DFT results

crystal; symmetry; system; functional; remark; result
Mg2 S4 Se1 Zn3; I-4m2; (100)-oriented surface, 7.8-Å-thick slab; r2SCAN; -; conduction band minimum below the vacuum level 3.3 eV
F5 Mn1 Sr1; C2/c; Br atom occupying a F lattice site (site 1 of 3), 1 of 20 replaced; GAM; not the ground state; "calculated widest gap in the density of states around EF 1.705 eV; calculated E_LUMO − E_HOMO 0.031 eV"
Ag1 Ca1 La1 Y1; P4mm; (110)-oriented surface, 12.8-Å-thick slab; SevenNet-l3i5 (machine-learned potential); -; surface energy σ 0.5 J m-2
Cu1 Ni1 Sr2; R3m; (11-20)-oriented surface, 6.2-Å-thick slab; HSE06; doubtful: it includes the strain energy of another functional's geometry; surface energy σ 0.6 J m-2